Computed values

| crystal | case | method | remark | result |
|---|---|---|---|---|
| alpha-phase Al2O3 with a clean exposed (0001) plane | ordered monolayer of the phosphonic acid C4H11O3P (R-PO(OH)2 → RPO3H* + H*, R = butyl, H* on a surface anion), 1-molecule cell, 2.56 molecules/nm² | r2SCAN+rVV10 on rev-vdW-DF2 geometries | not checked against measurements; protons moved, so the layer isn't quite the equation's product; includes a rearrangement of the surface | reaction energy per molecule (from the uncoated surface and the gas, negative if favourable) -4.88 eV |
| bare Cu(111) substrate | ordered monolayer of the alkyne C6H10 (R-C≡CH → RCC* + ½ H2, R = butyl), 1-molecule cell, 3.64 molecules/nm² | optB88-vdW on rev-vdW-DF2 geometries | not checked against measurements | reaction energy per molecule (from the uncoated surface and the gas, negative if favourable) -1.05 eV |
| bare monoclinic HfO2(-111) | ordered monolayer of the phosphonic acid C2H7O3P (R-PO(OH)2 → RPO3H* + H*, R = ethyl, H* on a surface anion), 2.29 molecules per nm², 1 per cell | BEEF-vdW on rev-vdW-DF2 geometries | not checked against measurements; protons moved, so the layer isn't quite the equation's product | reaction energy per molecule (from the uncoated surface and the gas, negative if favourable) -3.10 eV |
| bare W(110) | ordered monolayer of the carboxylic acid C3H6O2 (R-COOH → RCOO* + ½ H2, R = ethyl), 4.04 molecules per nm², 2 per cell | r2SCAN+rVV10 on rev-vdW-DF2 geometries | not checked against measurements | reaction energy per molecule (from the uncoated surface and the gas, negative if favourable) -2.37 eV; work function of the uncoated surface 5.02 eV |